Simulation summary

PBEsol run on Σ29 (520)[001] symmetric tilt grain boundary in bcc W (remark: the same calculation in r2SCAN missed its lab check) finished: interfacial energy of the grain boundary = 2.705 J m-2
PBEsol run on Σ5 (670)_1/(9-20)_2 ATGB (rotation axis [001]) in FCC Cu (remark: the same calculation in r2SCAN missed its lab check) finished: interfacial energy of the grain boundary = 1.119 J m-2